First-principles data

We ran DFT (r2SCAN) on rhombohedral SrCaBiSbO₆ in #146 and found that its directionally averaged hole effective mass (harmonic mean) is 1.373 m₀ and its highest Gamma-point phonon wavenumber of the calculated cell is 678.5 cm⁻¹. We ran DFT (LDA) on trigonal Al₈P₇As in #156 and found that its directionally averaged hole effective mass (harmonic mean) is 0.402 m₀. When BaSrSeTe in R3m is calculated with SCAN, the directionally averaged hole effective mass (harmonic mean) is 0.475 m₀. We ran DFT-PBEsol on tetragonal AgInGeS₄ in #82 (remark: doubtful) and found that its directionally averaged hole effective mass (harmonic mean) is 1.017 m₀. When tetragonal Na₂TlPS₄ in #121 is calculated with SG4 (remark: doubtful), the directionally averaged hole effective mass (harmonic mean) is 0.754 m₀. When monoclinic Li₃BrICl in #9 is calculated with DFT-PBEsol (remark: doubtful), the directionally averaged hole effective mass (harmonic mean) is 1.704 m₀. We ran MS1 on trigonal MgBeZn₂Se₄ in #156 and found that its directionally averaged hole effective mass (harmonic mean) is 0.438 m₀. We ran r²SCAN+D3(BJ) on Y2In2SeS5 in Cm and found that its directionally averaged hole effective mass (harmonic mean) is 0.841 m₀, its highest Gamma-point phonon wavenumber of the calculated cell is 372.1 cm⁻¹ and its E_mix (ref. YInSe₃ and YInS₃, both P3m1) is 15.66 meV atom⁻¹. When hexagonal MgPbS₂ in #186 is calculated with DFT (LDA), the directionally averaged hole effective mass (harmonic mean) is 0.882 m₀, the shear modulus (VRH average) is 13.13 GPa, the polycrystalline Young's modulus (Hill) is 36.29 GPa, the elastic stiffness constant C11 is 67.03 GPa and the elastic stiffness constant C12 is 43.60 GPa. When trigonal Mg₂HgZnS₄ in #156 is calculated with DFT (r2SCAN), the directionally averaged hole effective mass (harmonic mean) is 0.507 m₀. We ran r²SCAN+D4 on monoclinic Bi₃SbTe₄S₂ in #6 and found that its directionally averaged hole effective mass (harmonic mean) is 0.193 m₀. When Ga4As2BiP in I-4 is calculated with mBJ, the directionally averaged hole effective mass (harmonic mean) is 0.139 m₀. When orthorhombic BeZnTe₂ in #26 is calculated with LMBJ, the directionally averaged hole effective mass (harmonic mean) is 0.422 m₀. When rhombohedral Ga₃Al₂P₂Sb₃ in #160 is calculated with DFT (r2SCAN), the directionally averaged hole effective mass (harmonic mean) is 0.164 m₀. When tetragonal Cs₂InCl₅ in #107 is calculated with hybrid DFT (HSE06) (remark: doubtful), the directionally averaged hole effective mass (harmonic mean) is 2.285 m₀. We ran DFT (r2SCAN) on tetragonal ZnHgSnGeP₄ in #82 and found that its directionally averaged hole effective mass (harmonic mean) is 0.164 m₀, its highest Gamma-point phonon wavenumber of the calculated cell is 377.2 cm⁻¹ and its E_mix (ref. Hg₂SnGeP₄ and Zn₂SnGeP₄, both I4̄) is -3.354 meV atom⁻¹.